{"compound": "ScHfZr6", "space_group": "Amm2, #38", "system": "neutral antisite Hf on the Sc sublattice, 32 atoms per supercell", "method": "HSE06", "DOS within ~0.4 eV of EF [states/eV per atom]": 0.593}
{"compound": "Ti5TaC5", "space_group": "P-1, #2", "system": "neutral Ta interstitial, 33 atoms per supercell", "method": "HSE06", "DOS within ~0.4 eV of EF [states/eV per atom]": 0.234}